DFT results

Formula & Space group & System & Method & Remark & Result \\
\hline
interstitial hydrogen in amorphous In$_2$O$_3$ & - & - & HISS & a learned potential made the glass; not checked against measurements; some of its traps are shallow in r2SCAN, and may ionise in a larger cell & spread (σ) between samples of the ε(+1/-1) level, each charge at its own most stable site 0.19 eV \\
PdSi & Pnma & single Si self-diffusion hop by the vacancy mechanism, hop length 3.54 Å, hop vector (-0.5, 0, 0.36) in units of the lattice vectors a, b, c & RPBE + a wind-force scattering model & the same calculation in r2SCAN missed its lab check; its sign is often wrong in transition metals & wind effective charge–resistivity product K for current along the hop direction (negative if the atom is pushed with the electrons) -106 μΩ·cm \\
gaseous GaMe2(OCH2CF3) & - & name: dimethyl(2,2,2-trifluoroethoxo)gallium & B2GP-PLYP-D3(BJ)//ωB97X-D3(BJ) & not checked against measurements & ionisation energy (vertical) 10.03 eV; adiabatic ionization energy 9.04 eV; adiabatic electron affinity 0.29 eV; vertical photodetachment energy of the anion 1.38 eV \\
MoO$_2$Br$_2$* dissociation to MoOBr$_2$* + O* at the (110) surface of molybdenum & - & - & rev-vdW-DF2 & this method puts whole depositions too far uphill & reaction energy with each species adsorbed separately -0.08 eV \\
the reaction Rh(acac)(cod)(g) + 63/2 O3(g) → Rh(s) + 11 CO2(g) + 2 CO(g) + 63/2 O2(g) + 19/2 H2O(g) & - & acac: acetylacetonate, cod: 1,5-cyclooctadiene & ωB97M-V with measured sublimation enthalpies & this method missed its lab check & heat of reaction at 298 K (ΔH) -126.49 eV \\
4H-SiC & P63mc & interstitial O next to interstitial O, 4H polytype, charge 0, Cs symmetry, local vibrational mode: the highest of 4 & PBEsol at r2SCAN's lattice & - & mode frequency (harmonic) 1145 cm-1 \\
pseudomorphic Ti on Pd(100) & - & 2 monolayers & r2SCAN+rVV10 & the slab's magnetism may be an artefact & work function, φ 4.25 eV; d$_{min}$(first layer–Pd_sub) 2.72 Å; magnitude of the topmost atomic layer's Hirshfeld magnetic moment per atom (spin only) 0.97 μB; surface d-band center vs. E$_F$, top layer 1.41 eV \\
Ni$_2$Si & Pnma & stoichiometric composition & r2SCAN + transition-state theory with r2SCAN vibrations & this method missed its lab check on diffusion in compounds; a lower path may exist & E$_a$ of the net-transport (non-tracer) diffusivity of Ni along a at 300 °C 2.25 eV; lg D of Ni parallel to a at 100 °C, mass-transport diffusivity rather than tracer diffusivity, D in cm² s⁻¹ -32.2; lg D of Ni parallel to a at 300 °C, mass-transport diffusivity rather than tracer diffusivity, D in cm² s⁻¹ -21.6; lg D of Ni parallel to a at 400 °C, mass-transport diffusivity rather than tracer diffusivity, D in cm² s⁻¹ -18.6; Arrhenius prefactor of the a-axis net-transport (non-tracer) diffusivity of Ni 0.02 cm²/s; V$_a$ of D_Ni parallel to the a-axis (net-transport diffusivity, not tracer) 0.87 atomic volumes \\
the aqueous cleavage of the Ge-O bond of Ge(OH)3-OSiH3 (a cluster model of SiGe's oxide) by acid hydrolysis with H3O⁺ & - & 3 further explicit waters, etchant at 1 mol/L, associative path & ωB97M-V/SMD//B3LYP-D4 & this method missed its lab check; probably too high, as the hydronium must stay beside the bond & gas-phase electronic contribution to the activation free energy at 25 °C -38.7 kJ/mol; implicit solvation term in ΔG‡ (25 °C) 34.1 kJ/mol; contribution of the zero-point energy change to the free energy of activation at 25 °C 3.8 kJ/mol; thermal enthalpy component of the free energy barrier at 25 °C -4.2 kJ/mol; −TΔ‡S (25 °C) 64.5 kJ/mol \\
a-InGaZnO$_4$ model prepared by cooling at 270 K/ps & - & metal with the most spin at interstitial H (charge 0; with a neutral H atom or a hole on O) & r²SCAN & a learned potential made the glass; the isotropic part lacks core polarization; such forms are almost never the stable ones; some sites aren't minima in HSE06; most sites ionize in HSE06 & isotropic ⁶⁷Zn hyperfine coupling (mean over 8 sites where that is Zn) -33.0 MHz; isotropic ⁶⁷Zn hyperfine coupling (lowest of 8 sites where that is Zn) -64.0 MHz; isotropic ⁶⁷Zn hyperfine coupling (highest of 8 sites where that is Zn) 1.0 MHz; scatter (1σ) of the isotropic ⁶⁷Zn hyperfine coupling (over 8 sites where that is Zn) 26 MHz \\
F/Si(100)-(2×1) with F-Si-Si-F dimers & - & etch step (*Si)2SiF2 + H2O(g) → (*Si)SiF2(OH) + *SiH (H2O breaking the Si-Si back bond; once the site has reacted with 1 F2), cell area 1.18 nm² & HSE06-D3(BJ)//r2SCAN+rVV10 & r2SCAN+rVV10 missed its lab check on barriers & E$_a$ (from the adsorbed state) 1.02 eV; transition-state energy relative to the separated reactants 0.57 eV; E$_a$,rev 1.45 eV \\
gas-phase dissociation VMe2⁺ (rearranged) → VMe + CH3⁺ & - & - & ωB97M-V//ωB97X-D3(BJ) & not checked against measurements & ΔE of dissociation at 0 K 5.75 eV \\
amorphous ternary oxide containing gallium and zinc in a mole ratio of 1 to 1 & - & O atom (bonded to 2 Ga and 1 Zn; to 1 Ga and 2 Zn without the defect; 1.95 Å from the defect) at an O vacancy holding two H (charge +2; as one H on metal and a hydroxyl; the missing O was bonded to 2 Ga and 1 Zn; nearest metals Ga at 1.7 Å, Ga at 2.1 Å, Zn at 2.2 Å, Zn at 3.3 Å and Zn at 3.5 Å) & r²SCAN & not checked against measurements; a learned potential made the glass; without the cell's charged background, about 0.2 eV higher per unit of positive charge; with the core hole its sign may differ & O 1s XPS binding energy shift (initial-state approximation) referenced to the mean of all O sites in the defect-free film 0.05 eV; initial-state O 1s core-level binding energy shift relative to the same atom in the defect-free structure 0.83 eV \\
Pca2₁ HfO$_2$ with an uncompensated oxygen-vacancy concentration of 6.25% of the O sublattice & - & 0 GPa, relaxed Hf$_{32}$O$_{60}$ supercell, single domain, 1-axis on the long axis, 3-axis on the polarization vector as defined from cubic fluorite & GGA-PBEsol & not checked against measurements & stiffness matrix element C11 376 GPa; stiffness matrix element C22 364 GPa; stiffness matrix element C33 316 GPa; stiffness matrix element C23 111 GPa; stiffness matrix element C13 108 GPa; stiffness matrix element C12 144 GPa \\
gaseous MoF & - & name: molybdenum monofluoride & ωB97M-V//ωB97X-D3(BJ) & not checked against measurements; a ground state's spin is unsure & adiabatic electron affinity 0.88 eV; vertical photodetachment energy of the anion 0.89 eV \\
Q³ α-cristobalite SiO$_2$(101) surface (4.9 SiOH nm⁻²) & - & band of the antisymmetric C-H stretch of CH3 bonded to C (2 modes per cell) at the reacting site after the step O-H* + Si(nPr)Cl3 → O-Si(nPr)Cl2* + HCl, 1.6 nm² surface cell & r2SCAN+rVV10 & such values missed their lab check in r2SCAN+rVV10; the product may have lower forms & position of the band's lowest-lying mode in the harmonic approximation 3085 cm-1; position of the band's highest-lying mode in the harmonic approximation 3100 cm-1; harmonic IR band position for out-of-plane polarization 3085 cm-1; harmonic frequency ω as probed by a surface-parallel IR field 3093 cm-1 \\